Calculated properties

H-Ge(111) surface with each top Ge atom singly terminated, etch step (*Ge)Ge(OH)3 + HF(g) → *GeH + GeF(OH)3(g) (HF breaking the last Ge-Ge back bond; once the site has reacted with 2 H2O), 1.25 nm² cell by r2SCAN+rVV10 (remark: may include the relief of strain in an etched pit) → new Ge-H bond length in the product 1.53 Å